Within DFT (r2SCAN), Sr2YTaO6 [R-3] is found to have a theoretical density of 6.34 g/cc, an E_hull (compound itself excluded from the hull) of 10 meV atom⁻¹ and an energy of cohesion of 6.71 eV per atom.